First-principles data

Nb5W4Co (P4/mmm, no. 123), -3% (100) biaxial strain; GAM (remark: not the ground state; doubtful); density of states within about 0.2 eV of the Fermi energy 0.762 states/eV per atom
TiP4 (Cmmm); HISS+SOC; density of states within about 0.4 eV of the Fermi energy 0.295 states/eV per atom
Li5Ir6Al (Immm, no. 71); DFT (r2SCAN); volume 12.1 A^3/atom
BaAuAlF6 (P312, no. 149), pressurized to 1.5 GPa; MACE-MPA-0 (machine-learned potential); volume 16.9 A^3/atom
C16H10ZnN4O2 (P-1); rVV10; lowest zone-center optical phonon frequency (negative if imaginary) -98.96 cm^-1
Ga7AlS8 (P3m1, no. 156); PET-OMAD-S (machine-learned potential) (remark: doubtful: it includes the strain energy of another functional's geometry); enthalpy of formation -0.69 eV/atom
HfZr2PdNi3As4 (Pm, no. 6); DFT-LDA; density of states within about 0.4 eV of the Fermi energy 0.367 states/eV per atom
PuSn2 (Cmmm, no. 65); optB86b-vdW; density of states within about 0.4 eV of the Fermi energy 2.253 states/eV per atom; maximum spin magnetic moment on a single atom 5.255 μ_B
WPt3 (P63/mmc, no. 194), lattice fixed to that of WRh3; DFT (r2SCAN); mean distance to the closest neighbouring atom 2.658 Å; average distance from the Pt site to its 12 nearest neighbors 2.717 Å
Sr2CaIrS6 (P21/c); PET-OMat-S (machine-learned potential); Voigt–Reuss–Hill shear modulus 19.26 GPa; VRH Young's modulus 51.18 GPa; ν (Hill average) 0.329; polycrystalline longitudinal elastic wave velocity v_l 4.175 km/s; polycrystalline transverse sound velocity 2.109 km/s; Debye temperature Θ_D from the average sound velocity 247.5 K
C4H6N6O3 (C2/c), +2.4% biaxial strain in the (001) plane; DFT (r2SCAN) (remark: doubtful); harmonic average of the effective mass of holes over crystal directions 5.573 mₑ
SrTiN2O8 (C2/c, no. 15); DFT (r2SCAN); enthalpy of formation -1.32 eV/atom
V4Se7S (P3m1, no. 156), ferromagnetic (0001) planes stacked antiferromagnetically; r2SCAN+D3(BJ); volume 19.9 A^3/atom
La4GeSi3 (Pmm2, no. 25), +1.5% (001) biaxial strain; DFT (r2SCAN); density of states within about 0.2 eV of the Fermi energy 0.865 states/eV per atom; strain energy E_s 5.023 meV/atom; average in-plane normal stress (+ tensile, − compressive) 2.024 GPa
Au3Ag7 (C2/m, no. 12); DFT (PBEsol); density of states within about 0.2 eV of the Fermi energy 0.253 states/eV per atom; Voigt–Reuss–Hill shear modulus 34.89 GPa; VRH Young's modulus 96.39 GPa; ν (Hill average) 0.382; polycrystalline longitudinal elastic wave velocity v_l 3.691 km/s; polycrystalline transverse sound velocity 1.616 km/s
Cr2Te2BrI (Pmm2, no. 25), ferromagnetic (010) planes stacked antiferromagnetically; DFT-LDA; calculated bandgap 0.00 eV